- underdense amorphous InGaZnO4 of density 5.53 g/cm³, O atom (bonded to 1 In, 1 Ga and 2 Zn; 2.70 Å from the defect) at an O vacancy holding one H (charge -1; as H on metal; the missing O was bonded to 2 In, 1 Ga and 1 Zn; nearest metals Zn at 1.6 Å, In at 2.0 Å, In at 2.7 Å, Ga at 3.3 Å and Zn at 3.4 Å): r2SCAN (remark: not checked against measurements; a learned potential made the glass; metals trap two of the electrons, and in HSE06 such forms are almost never as stable as charge +1; includes a lasting rearrangement of the glass; without the cell's charged background, about 0.2 eV higher per unit of positive charge; with the core hole its sign may differ) initial-state O 1s binding-energy shift (relative to its element's mean in the defect-free film) 0.16 eV, initial-state O 1s binding-energy shift (relative to the same atom without the defect) -0.05 eV
- transfer of Al2I6 from the crystal to the gas phase, molecular crystal, sp. gr. P21/c, Z(primitive) = 2: PBE0-D4//rev-vdW-DF2 (remark: the same calculation in rev-vdW-DF2 missed its lab check on differences between like compounds) static sublimation energy (no vibrations) 141.5 kJ/mol, sublimation enthalpy at 298 K 136.6 kJ/mol, D4 dispersion part of the static sublimation energy 148.8 kJ/mol
- short-circuited Ni(110)/wurtzite AlN(0001)/Ni(110) capacitor, film thickness 8 cation planes, face-centered cubic nickel strained in-plane to match the film, atomically sharp interfaces, single-domain state: LDA on r2SCAN+rVV10 geometries (remark: the same calculation in r2SCAN+rVV10 missed its lab check; includes any change in the interface's bonding) change in the electron barrier on polarization switching (pointing away from the electrode minus toward it) 0.54 eV
- thermal Ir ALD on Ir(211) with CpIr(C2H4)2 as the precursor and O3 as the co-reactant, doses: 10 Pa for 2 s then 100 Pa for 10 s, with 5 s purges: a mean-field microkinetic model on optB88-vdW//rev-vdW-DF2 (worse than guessing on published processes) (remark: this model missed its lab check; every site acts as a step edge in the model; the precursor already loosens a ligand as it lands; the model has no sink for the precursor's carbon, so any that stays limits growth; saturation is unsure, as dense layers rebuild the surface) lowest temperature of the ALD window (scanned from 50 to 400 °C) 225 °C